DFT results

Task: estimate the GGA-PBEsol result for orthorhombic VTi₂WS₈ [Cmm2].
Answer: average volume per atom 18.1 Å³ per atom